First-principles data

[r2SCAN+D3(BJ)] B2 PbS, at a pressure of 1.5 GPa: mean Fermi velocity = 4.514 10⁵ m/s
[SCAN] WC (space group #194) (remark: doubtful): mean Fermi velocity = 3.734 10⁵ m/s
[M11-L] L12 Pt3Ag (space group #221), +2.25% strain along [111], no Poisson relaxation: mean Fermi velocity = 4.306 10⁵ m/s
[r²SCAN] Cu2SnSb (space group #187) (remark: doubtful): mean Fermi velocity = 8.782 10⁵ m/s
[DFT-LDA] UAl3 (space group Pm-3m), +2.25% uniaxial strain along [001] (remark: not the ground state; doubtful): mean Fermi velocity = 1.960 10⁵ m/s
[GGA-PBEsol] Sr2PtCd (space group #160) (remark: doubtful): mean Fermi velocity = 4.420 10⁵ m/s
[r2SCAN+SOC] BaAu2 (space group #191), at the lattice parameters of BaGe2 (remark: doubtful): mean Fermi velocity = 5.118 10⁵ m/s
[BEEF-vdW] BaPbAsCl (space group #25) (remark: doubtful): mean Fermi velocity = 3.042 10⁵ m/s